We ran ωB97M-V//ωB97X-D3(BJ) on the gas-phase dissociation Se(NH2)(OiPr)⁻ → Se(NH2)⁻ + OiPr (remark: not checked against measurements) and found that its ΔE_diss(0 K) is 1.23 eV.

We ran ωB97M-V//ωB97X-D3(BJ) on the gas-phase dissociative electron attachment e⁻ + AlMe3(NHMe2) → AlMe2(NHMe2) + CH3⁻ (remark: not checked against measurements) and found that its 0 K thermochemical limit for the reaction is 3.77 eV.

We ran CCSD(T)//ωB97X-D3(BJ) on the gas-phase dissociative ionization e⁻ + Mo(NtBu)H → Mo(NtBu) + H⁺ + 2 e⁻ (remark: not checked against measurements; some of this molecule's thresholds have a large triples correction; a ground state's spin is unsure; spin-contaminated) and found that its 0 K thermochemical limit for the reaction is 16.50 eV.

We ran DD-PBE0 on HSE06 geometries on a Ta interstitial defect (Ta(i)) in 4H-silicon carbide (4H polytype, charge 0, spin 1/2, about C3v symmetry, nucleus: Ta with 6 C at 2.19 to 2.36 Å and 6 Si at 2.25 to 2.48 Å, part of the defect and with the most spin) (remark: transition-metal guests' couplings missed their lab check; the orbital term is left out, and may be large; the isotropic part lacks core polarization) and found that its dipolar hyperfine coupling constant of ¹⁸¹Ta (T in A∥ = a_iso + 2T) is 30.0 MHz.

We ran transition-state theory on rev-vdW-DF2//r2SCAN+rVV10 on the reaction C4H12NOSi* + H* → C4H13NOSi at a full inhibitor layer of bis(dimethylamino)dimethylsilane (bound by SiMe2(NMe2)2 + H* → SiC4H12N* + C2H7N; 3.1 per nm²) on a-Ta2O5 (4.7 OH/nm²) (supercell area of 1.27 nm²) (remark: r2SCAN+rVV10 missed its lab check on layers' densities and losses; one patch of a glass that a learned potential made; the slab has a lower form) and found that its kB T² d ln k_fwd/dT at 250 °C is 0.50 eV, its log10 of the forward reaction rate constant in s⁻¹, T = 250 °C is 8.3, its log10(k_rev/s⁻¹) at 250 °C is 12.8, its Arrhenius activation energy for desorption of the gaseous product at 250 °C is 1.25 eV and its log10 k_des (k_des in s⁻¹) for the gaseous product at 250 °C is 7.8.

We ran PBEsol ΔSCF on r2SCAN+rVV10 geometries on an O atom (in ClMoO2; bonded to Mo) of the adsorbed product of the step MoO2Cl2 → MoO2Cl* + Cl* on Ru(0001) surface with a 1/4 ML p(2×2) oxygen adlayer in hcp hollow sites (surface coverage 0.99 nm⁻²) (remark: its lab check passed, but had no case like this; the product may have lower forms) and found that its oxygen 1s electron binding energy below the Fermi level after calibration against a single experimental peak is 529.81 eV.

We ran LC-ωPBE-D3(BJ)/SMD//B3LYP-D4 on the aqueous cleavage of the Si-C bond of Si(OH)3-CH2SiH3 (a cluster model of SiC or SiCO) by two HF (3 further explicit waters, etchant at 1 mol/L, its parts already together, a second alternative to the lowest path found, direct path with no adduct) (remark: this method missed its lab check) and found that its Gibbs free energy barrier at 25 °C (largest rise from the reactants or any preceding minimum) is 165.3 kJ mol⁻¹.

We ran r²SCAN on a H interstitial defect (H(i)) in gold in Fm-3m (competing low-energy geometry, H–Au coordination number 3, d(H–nearest ideal Au site) = 1.73 Å) (remark: rough, from a coarse k-mesh) and found that its relaxation volume is 3.8 Å^3.

We ran LAK on r2SCAN geometries on an O atom (bonded to 1 Ga and 3 Zn; 3.52 Å from the defect) at an O vacancy holding one H (charge +1; as H on metal; the missing O was bonded to 1 Ga and 2 Zn; nearest metals Ga at 1.9 Å, Zn at 2.0 Å, Zn at 2.6 Å, Zn at 2.8 Å and Zn at 2.9 Å) in amorphous ternary oxide containing gallium and zinc in a mole ratio of 1 to 5 (remark: such values missed their lab check; a learned potential made the glass; includes a lasting rearrangement of the glass) and found that its ¹⁷O QCC (C_Q) is -3.07 MHz.

When S on the Si sublattice at the Σ5 (310)[001] symmetric tilt GB of NiSi2 with the fluorite structure (one impurity atom per 0.92 nm²) is calculated with r²SCAN (remark: not checked against measurements), the E_seg,min (from a substitutional site in bulk NiSi2, negative if bound) is -1.09 eV.

When S substituted for Si at the Σ3 (112)[1-10] STGB in cubic fluorite-type CoSi2 (substitutional at a Si site 3.2 Å from the GB plane, one solute per 1.04 nm²) is calculated with r²SCAN (remark: not checked against measurements), the segregation energy E_seg (zero: solute substituting in bulk CoSi2, negative: bound) is 0.01 eV.

When the dissociation of SiBr3I* into SiBr3* and I* on Si-terminated hexagonal MoSi2(10-11) is calculated with RPBE//rev-vdW-DF2 (remark: the surface itself rearranges), the apparent activation energy relative to the gas-phase reactant is 0.76 eV.

We ran scalar-relativistic LDA on an isolated pair of neutral Al and Mn atoms (lowest electronic state found, classical scattering by the repulsive part of the potential, by centre-of-mass energy) (remark: not checked against measurements) and found that its cross section for momentum transfer at an energy of 100 eV is 2.92 Å², its cross section for momentum transfer at an energy of 300 eV is 1.70 Å², its cross section for momentum transfer at an energy of 1000 eV is 0.784 Å² and its cross section for momentum transfer at an energy of 3000 eV is 0.358 Å².

We ran r2SCAN+rVV10 on the reaction [CH3S]* + HfCl4 → Cl* + [CH3S]HfCl3 at a full inhibitor layer of methanethiol (bound by MeSH → CH3S* + ½ H2; 8.1 per nm²) on bare tungsten(110) (supercell area of 1.48 nm²) (remark: not checked against measurements; from a constrained structure, not a true saddle) and found that its apparent barrier (transition state vs. separated reactants) is 1.42 eV and its reaction barrier from the adsorbed state is 1.88 eV.

We ran ωB97M(2)//PBE0-D3(BJ) on the gas-phase reaction Zr(OMe)4(PH3) → Zr(OMe)4 + PH3 (remark: not checked against measurements) and found that its bond strength as the dissociation enthalpy at T = 298 K is 11.2 kJ mol⁻¹.

We ran r²SCAN on a Ga atom (bonded to 4 O; 2.99 Å from the defect) at interstitial H (charge +1; as a hydroxyl; nearest metals In at 2.4 Å, In at 2.8 Å, In at 2.8 Å, In at 2.9 Å and Ga at 3.0 Å) in amorphous In-Ga-Zn oxide (In:Ga:Zn = 4:1:1) (remark: not checked against measurements; a learned potential made the glass; without the cell's charged background, about 0.2 eV higher per unit of positive charge; with the core hole its sign may differ) and found that its initial-state chemical shift of the Ga 1s binding energy from its mean in the defect-free film is -0.07 eV and its initial-state Ga 1s core-level binding energy shift relative to the same atom in the defect-free structure is -0.01 eV.

When a Ga atom (bonded to 4 O; 3.71 Å from the defect) at an O vacancy holding one H (charge +1; as H on metal; the missing O was bonded to 2 In and 1 Zn; nearest metals Zn at 1.9 Å, In at 2.1 Å, In at 2.3 Å, Ga at 3.2 Å and Ga at 3.3 Å) in amorphous InGaZnO4 cooled from the melt at 270 K/ps is calculated with r²SCAN (remark: not checked against measurements; a learned potential made the glass; without the cell's charged background, about 0.2 eV higher per unit of positive charge; with the core hole its sign may differ), the initial-state chemical shift of the Ga 1s binding energy from its mean in the defect-free film is -0.01 eV and the initial-state Ga 1s core-level binding energy shift relative to the same atom in the defect-free structure is 0.08 eV.

We ran r²SCAN on an In atom (bonded to 6 O; 2.79 Å from the defect) at interstitial H (charge +1; as a hydroxyl; nearest metals In at 2.7 Å, In at 2.7 Å, In at 2.8 Å, In at 3.2 Å and Ga at 3.4 Å) in non-crystalline In–Ga–Zn oxide with [In]:[Ga]:[Zn] = 2:1:1 (remark: such values missed their lab check, which had only other elements; a learned potential made the glass) and found that its ¹¹⁵In NQCC (C_Q) is -124 MHz and its quadrupolar asymmetry parameter ηQ is 0.67.

We ran r2SCAN with a full core hole on the O atom (of those within 4 Å) whose 1s level changes most at an O vacancy (charge 0) in amorphous ternary oxide containing indium and gallium in a mole ratio of 1 to 1 (remark: such values missed their lab check; a learned potential made the glass; some sites may ionize in a larger cell; some sites aren't minima in HSE06; some sites include a lasting rearrangement of the glass) and found that its arithmetic mean of the oxygen K-edge onsets of 16 sites (defined at 0.25 Mb, 1 eV spectral broadening, energy axis calibrated with the measured ZnO peak) is 531.66 eV, its lowest O K-edge XAS onset energy among 16 sites (at a cross section of 0.25 Mb, broadened by 1 eV, aligned to the experimental ZnO peak) is 530.97 eV, its highest O K-edge XAS onset energy among 16 sites (at a cross section of 0.25 Mb, broadened by 1 eV, aligned to the experimental ZnO peak) is 533.12 eV, its 1σ spread in the O K-edge onset energy across 16 sites is 0.64 eV, its normalized first moment of the O K-edge absorption spectrum over 528–548 eV (1 eV broadening, calibrated to the measured ZnO peak, 16-site average) is 538.47 eV and its O K-edge NEXAFS centroid position over 528–548 eV, lowest among 16 sites, after broadening by 1 eV and aligning to the peak measured for ZnO is 537.94 eV.

When vacancy-compensated Cr-doped Pca2₁ ZrO2, Cr on 18.8% of cation sites and vacancies on 4.69% of O sites (zero stress, one Zr26Cr6O61 special quasirandom structure (SQS)) is calculated with PBEsol (remark: not checked against measurements), the bulk modulus (Voigt–Reuss–Hill average) is 153 GPa and the shear modulus (Voigt–Reuss–Hill average) is 72 GPa.

When interstitial Ag in amorphous W4N (relaxed from the largest voids, site-averaged) is calculated with PBEsol on r2SCAN geometries (remark: not checked against measurements; a learned potential made the glass; the glass settled further at some sites), the formation energy with μ_Ag = E(bulk Ag) is 1.59 eV.

We ran r2SCAN + T-matrix and Boltzmann transport on interstitial Si in wurtzite GaN in P63mc (charge +4, no free-carrier scattering, 1e20 defects/cm³) (remark: this method missed its lab check on dopants that give free carriers; the defect's scattering is probably a little low) and found that its phonon thermal conductivity normal to the c-axis at 300 K is 84.1 W/m·K and its lattice contribution to the thermal conductivity in the c direction at 300 K is 69.7 W/m·K.

When gaseous WO2 (10 Pa in 100 Pa of N2) is calculated with unimolecular rate theory on CCSD(T)//PBE0-D3(BJ) (remark: the same calculation in ωB97M-V missed its lab check on main-group rates; spin-orbit coupling is treated only roughly; a ground state's spin is unsure), the log10 of the upper limit to the total single-step unimolecular decomposition rate in s⁻¹ at 100 °C is -81.8, the log10 of the upper limit to the total single-step unimolecular decomposition rate in s⁻¹ at 200 °C is -62.5, the log10 of the upper limit to the total single-step unimolecular decomposition rate in s⁻¹ at 300 °C is -49.9 and the log10 of the upper limit to the total single-step unimolecular decomposition rate in s⁻¹ at 400 °C is -41.1.

When gaseous MoOBr2 (name: dibromooxomolybdenum) is calculated with ωB97M-V without VV10//ωB97X-D3(BJ) (remark: not checked against measurements), the mean electronic polarisability at zero frequency is 12.8 Å^3.